Simulation summary

N_ad on free-standing ML GaSe by r2SCAN+rVV10 with spin–orbit coupling (remark: the same atoms are lower as another defect; such values missed their lab check) -> transition level above valence band (+1/0) -0.16 eV, transition level below conduction band (+1/0) 2.73 eV, transition level relative to the vacuum level (+1/0) -6.22 eV, transition level above valence band (0/-1) 1.67 eV, transition level below conduction band (0/-1) 0.90 eV, transition level relative to the vacuum level (0/-1) -4.39 eV
ZnGaInO₄ (space group P2/m), Al–vacancy defect pair (AlZn–VIn), ordered-cation cell, In site, coordination number 6 (O), d_avg = 2.19 Å, M = 2 μB (q = 0), M = 1 μB (q = -1) by HISS (remark: one charge is never the lowest (negative U); the same atoms are lower as another defect; the spin is unsure; this method missed its lab check) -> transition level above valence band (0/-1) 1.36 eV, transition level below conduction band (0/-1) 2.69 eV